Computed values

r2SCAN+rVV10 gives triclinic Na3BiO(OH)4·2H2O in P-1 an electron mass (at 17° from [1−10]) of 1.2 m_e, an electron mass (at 21° from c) of 2.0 m_e and an electron mass (at 25° from the normal to the ac plane) of 3.2 m_e. r2SCAN+rVV10 predicts that C12H22N4O2 in Fdd2 has an electron mass (along c) of 1.8 m_e and an electron mass (along a) of 32 m_e. r2SCAN+rVV10 predicts that C4H9NO3 in P212121 has an electron mass (along b) of 12 m_e, an electron mass (along c) of 20 m_e and an electron mass (along a) of 20 m_e. r2SCAN+U predicts that orthorhombic Ca2CrO4 in Pna21 has an electron mass (along c) of 6.8 m_e and an electron mass (along b) of 23 m_e. r2SCAN meta-GGA predicts that monoclinic Y2CrN4 in P21/m has an electron mass (along b) of 1.1 m_e, an electron mass (at 3° from c) of 1.5 m_e and an electron mass (at 3° from the normal to the bc plane) of 4.7 m_e. r2SCAN meta-GGA predicts that Tutton salt K2Zn(SeO4)2·6H2O has an electron mass (at 7° from a) of 0.59 m_e, an electron mass (at 7° from the normal to the ab plane) of 0.61 m_e and an electron mass (along b) of 0.62 m_e. r2SCAN+rVV10 gives RbLiNpSe3 in P21/m an electron mass (along [101]) of 12 m_e and an electron mass (along b) of 19 m_e. r2SCAN meta-GGA predicts that Sr2SmCu2NbO8 in I4/mcm has an electron mass (in the ab plane) of 0.75 m_e and an electron mass (along c) of 7.2 m_e.